Formula; System; Theory; Remark; Quadrupole coupling C_Q of ¹¹⁵In [MHz]
amorphous InGaZnO4 of low density (4.75 g/cm³); In atom (bonded to 4 O at 2.01 to 2.10 Å), defect-free, quenched sample 8; r2SCAN with semicore states; "such values missed their lab check, which had only other elements; a learned potential made the glass"; -129